First-principles data

compound & symmetry & method & electron DOS mass m$_{de}$ [m₀] & effective density of states for electrons at T = 300 K [cm⁻³] & energy of the next conduction band above the lowest one [eV] & effective mass of holes [m₀] & hole density-of-states effective mass [m₀] & N$_{v}$ at 300 K [cm⁻³] \\
\hline
Co$_{4}$Cu$_{3}$LaO$_{12}$ & Im$\bar{3}$ & r2SCAN+U & 4.1 & 2.1e+20 & 0.00 & 7.1 & 17 & 1.7e+21 \\
Ge(N$_{2}$H$_{6}$)F$_{6}$·H$_{2}$O & Pnma & r2SCAN+rVV10 & 0.78 & 1.7e+19 & 1.09 & 5.5 & 10 & 8.1e+20 \\